Computed values

We ran B3LYP-D4/C-PCM on the second transition state in the aqueous cleavage of the Si-N bond of Si(NH2)3-NH2 (a cluster model of silicon nitride) by HF2⁻ (3 further explicit waters, etchant at 1 mol/L, associative path; at this point: Si-N breaks) and found that its Si-N distance (bond to the leaving group) is 2.522 Å and its magnitude of the imaginary frequency is 129 cm-1. We ran r2SCAN ΔSCF on r2SCAN+rVV10 geometries on a surface Hf atom (bonded to 6 O, and to I of the adsorbate; 1.6 Å below the adsorbate-free surface's top heavy atom; one of 3 alike) beside intact adsorbed HfI4 on HfO2(-111) (monoclinic, hydroxylated, 2.3 terminal OH nm⁻² + 2.3 bridging OH nm⁻²) (coverage 0.76 per nm²) (remark: its lab check passed, but had no case like this; at best metastable, as a reacted form is lower; a bond of the surface opens; less sure for a transition metal in a compound) and found that its core-level Hf 4f7/2 binding-energy shift (relative to the substrate's own line) is 0.17 eV, its initial-state part of the Hf 4f7/2 shift (relative to the substrate's own line) is 0.16 eV and its final-state (screening) part of the Hf 4f7/2 shift (relative to the substrate's own line) is 0.01 eV.